Computed values

In-Zn-O in the amorphous phase (In:Zn at. ratio 1:2), Zn atom (bonded to 4 O; 2.38 Å from the defect) at an O vacancy (charge 0; the missing O was bonded to 4 Zn; nearest metals Zn at 1.6 Å, Zn at 1.7 Å, Zn at 1.8 Å, Zn at 2.4 Å and Zn at 3.4 Å) by HSE06 on r2SCAN geometries (remark: such values missed their lab check; a learned potential made the glass) -> quadrupole coupling C_Q of ⁶⁷Zn -19.6 MHz
Ga-Zn-O in the amorphous phase (Ga:Zn at. ratio 2:1), Zn atom (bonded to 4 O; to 5 O without the defect; 3.93 Å from the defect) at an O vacancy holding one H (charge -1; as H on metal; the missing O was bonded to 3 Ga; nearest metals Ga at 1.2 Å, Ga at 1.8 Å, Ga at 2.8 Å, Ga at 2.9 Å and Zn at 3.5 Å) by HSE06 on r2SCAN geometries (remark: such values missed their lab check; a learned potential made the glass; metals trap two of the electrons) -> quadrupole coupling C_Q of ⁶⁷Zn 28.4 MHz
Ga-Zn-O in the amorphous phase (Ga:Zn at. ratio 1:1), Zn atom (bonded to 4 O at 1.90 to 2.29 Å), quenched sample no. 3, free of defects by r2SCAN meta-GGA (remark: such values missed their lab check; a learned potential made the glass) -> quadrupole coupling C_Q of ⁶⁷Zn 34.3 MHz, field-gradient asymmetry η 0.37
Ga-Zn-O in the amorphous phase (Ga:Zn at. ratio 1:2), Zn atom (bonded to 4 O; 3.25 Å from the defect) at an O vacancy holding one H (charge +1; as H on metal; the missing O was bonded to 1 Ga and 3 Zn; nearest metals Zn at 1.7 Å, Zn at 2.3 Å, Zn at 2.5 Å, Zn at 2.6 Å and Ga at 3.3 Å) by HSE06 on r2SCAN geometries (remark: such values missed their lab check; a learned potential made the glass; includes a lasting rearrangement of the glass) -> quadrupole coupling C_Q of ⁶⁷Zn -14.5 MHz
amorphous In-Ga-Zn oxide (In:Ga:Zn = 1:2:1), Zn atom (neighbours O at 1.86, 1.96, 1.97 and 2.11 Å; nearest metal Zn at 2.68 Å; 3.55 Å from the defect) at interstitial H (charge +1; as a hydroxyl; nearest metals Ga at 2.3 Å, In at 2.6 Å, Ga at 2.8 Å, Ga at 2.8 Å and Ga at 2.9 Å) by LAK on r2SCAN geometries (remark: such values missed their lab check; a learned potential made the glass) -> quadrupole coupling C_Q of ⁶⁷Zn -28.9 MHz, field-gradient asymmetry η 0.69
amorphous In-Ga-Zn oxide (In:Ga:Zn = 2:1:3), Zn atom (bonded to 5 O; 2.71 Å from the defect) at interstitial H (charge +1; as a hydroxyl; nearest metals In at 2.5 Å, In at 2.6 Å, Ga at 2.6 Å, Zn at 2.7 Å and In at 2.7 Å) by HSE06 on r2SCAN geometries (remark: such values missed their lab check; a learned potential made the glass) -> quadrupole coupling C_Q of ⁶⁷Zn -22.6 MHz
low-density non-crystalline InGaZnO<sub>4</sub> (mass density 4.75 g/cm³), Zn atom (neighbours O at 1.87, 1.95, 2.17 and 2.27 Å; nearest metal Ga at 3.14 Å; 3.82 Å from the defect) at an O vacancy (charge +2; the missing O was bonded to 3 In and 1 Ga; nearest metals In at 2.0 Å, In at 2.2 Å, Ga at 2.4 Å, In at 2.8 Å and Zn at 3.6 Å) by LAK on r2SCAN geometries (remark: such values missed their lab check; a learned potential made the glass; includes a lasting rearrangement of the glass; the sign means little, as η is near 1) -> quadrupole coupling C_Q of ⁶⁷Zn 46.0 MHz, field-gradient asymmetry η 0.84
Ga-Zn-O in the amorphous phase (Ga:Zn at. ratio 1:5), Zn atom (bonded to 4 O; 3.09 Å from the defect) at an O vacancy holding one H (charge -1; as H on metal; the missing O was bonded to 1 Ga and 3 Zn; nearest metals Ga at 1.7 Å, Zn at 1.8 Å, Zn at 2.3 Å, Zn at 2.6 Å and Zn at 3.1 Å) by LAK on r2SCAN geometries (remark: such values missed their lab check; a learned potential made the glass; it may ionize in a larger cell; metals trap two of the electrons, and in HSE06 such forms are almost never as stable as charge +1) -> quadrupole coupling C_Q of ⁶⁷Zn 18.6 MHz